At the r²SCAN+D4 level, Al2 Ga1 Se3 [P6_3/mcm, No. 193] shows a density of 3.99 g/cc and an energy above the convex hull of competing phases of 58 meV atom⁻¹.